{"compound": "monoclinic TlGaSe2", "space_group": "C2/c", "measured": "band gap 1.93 eV (indirect)", "method": "HSEsol", "theoretical band gap [eV]": 1.78}
{"compound": "L12 Al₃Sc", "space_group": "Pm3̄m", "measured": "bulk modulus 99 GPa (L1_2, 298 K)", "method": "r²SCAN+D4", "bulk modulus B_0 [GPa]": 96}
{"compound": "rock-salt CaTe", "space_group": "Fm3̄m", "method": "DFT-r2SCAN", "stiffness matrix element C33 [GPa]": 90.4, "stiffness matrix element C44 [GPa]": 20.8, "stiffness matrix element C66 [GPa]": 20.8}
{"compound": "zhangpeishanite (BaClF)", "method": "optB86b-vdW", "longitudinal acoustic velocity (v_L) [km s⁻¹]": 4.04, "shear-wave speed [km s⁻¹]": 2.13, "Debye temperature [K]": 249}